Calculated properties

| Crystal | Space group | System | Theory | Remark | Result |
|---|---|---|---|---|---|
| Ni2Co5Mn3 | P4/mmm, no. 123 | point defect Ir_Co (site 3 of 3), 20% Ir | optB88-vdW | not the ground state | mean density of states in a window of roughly ±0.4 eV centred on E_F 1.433 states/eV per atom; spin polarisation in the vicinity of the Fermi level -3.53 % |
| CrPt12Sn3 | P4/mmm | Co substituting for Pt (site 2 of 5), 1 in 24 | DFT (PBEsol) | - | mean density of states in a window of roughly ±0.4 eV centred on E_F 0.713 states/eV per atom; spin polarisation in the vicinity of the Fermi level 27.99 %; cell spin magnetic moment 6.67 μ_B; largest on-site spin moment 2.751 μ_B |
| In5Ag9 | P3m1, no. 156 | point defect Cd_In (site 4 of 5), 20% Cd | rev-vdW-DF2 | - | mean density of states in a window of roughly ±0.4 eV centred on E_F 0.318 states/eV per atom |
| Ta2NbSiC4 | P3m1 | - | r2SCAN meta-GGA | - | mean density of states in a window of roughly ±0.4 eV centred on E_F 0.377 states/eV per atom |
| Cu4Ba3Sb4 | P-1, no. 2 | point defect Ni_Cu (3-fold site), 1 in 12 | DFT (PBEsol) | - | mean density of states in a window of roughly ±0.4 eV centred on E_F 0.271 states/eV per atom |
| W3MoC4 | P-6m2 | neutral C vacancy (next to 3 Mo and 3 W), 32-atom cell | rev-vdW-DF2 | - | mean density of states in a window of roughly ±0.4 eV centred on E_F 0.249 states/eV per atom |
| NiVLaP2 | I-4m2, no. 119 | point defect Ca_La, 1 in 5 | r2SCAN+rVV10 | - | mean density of states in a window of roughly ±0.4 eV centred on E_F 0.426 states/eV per atom; spin polarisation in the vicinity of the Fermi level 34.83 %; cell spin magnetic moment 8.891 μ_B; largest on-site spin moment 1.466 μ_B |
| RuBa3O5 | Immm, no. 71 | - | OFR2 | - | mean density of states in a window of roughly ±0.4 eV centred on E_F 0.364 states/eV per atom; spin polarisation in the vicinity of the Fermi level -25.11 %; largest on-site spin moment 0.609 μ_B |
| Si3C | P-3m1, no. 164 | point defect As_Si (next to 1 C), 16.7% As | vdW-DF-C09 | - | mean density of states in a window of roughly ±0.4 eV centred on E_F 0.200 states/eV per atom |
| Rh3ScSi7 | R-3c, no. 167 | point defect In_Si (9-fold site), 1 in 28 | rev-vdW-DF2 | - | mean density of states in a window of roughly ±0.4 eV centred on E_F 0.128 states/eV per atom |
| TiHfN | P3m1, no. 156 | - | DFT-LDA | - | mean density of states in a window of roughly ±0.4 eV centred on E_F 0.802 states/eV per atom |
| rhombohedral perovskite CuLaO3 | - | - | HSE03 | - | mean density of states in a window of roughly ±0.4 eV centred on E_F 0.200 states/eV per atom |